Compound & Space group & Case & Functional & Surface energy [J/m^2] \\
\hline
CoNi & R-3m & (02-21) surface & DFT-r2SCAN & 2.51 \\
tetragonal Ba$_{11}$In$_6$O$_3$(211) slab & I4/mcm & - & DFT-r2SCAN & 0.57 \\
Sr3La(CN2)2F5 & Cm & (110) surface & DFT-r2SCAN & 0.74 \\
orthorhombic Pt$_2$PdSi(101) slab & Pnma & - & DFT-r2SCAN & 1.58 \\
monoclinic Na$_2$ZrS$_3$(131) slab & C2/m & - & DFT-r2SCAN & 0.41 \\
orthorhombic Cu$_5$Au$_6$(011) slab & Immm & - & DFT-r2SCAN & 1.13 \\
(10-1)-oriented LuSb15Br48 surface & No. 8 & - & r²SCAN+rVV10 & 0.18 \\
trigonal K$_2$PdC$_2$(11$\bar{2}$0) slab & P$\bar{3}$m1 & - & DFT-r2SCAN & 0.40 \\
triclinic Fe$_3$Al$_3$Sn$_2$(010) slab & P$\bar{1}$ & - & DFT-r2SCAN & 0.85 \\
LiGaO2 & Pna21 & (011) surface & DFT-r2SCAN & 1.46 \\
orthorhombic Gd$_3$Zn$_{11}$(001) slab & Immm & - & DFT-r2SCAN & 1.27 \\
CuAl2-type iron digermanide(312) slab & - & - & DFT-r2SCAN & 1.23 \\